Computed values

v2-sregTM gives CoNi2Sn (P4/mmm) a calculated bandgap of 0.00 eV.